Computed values

η-Ti4Cu2O, Ge_Cu, substituted fraction x = 1/8
functional: r2SCAN
ΔE_sub: -0.84 eV

SnGe2Te3 (Cm, No. 8), Ga_Ge (site 4 of 4), substituted fraction x = 1/12
functional: PET-OMAD-S (machine-learned potential)
ΔE_sub: -0.23 eV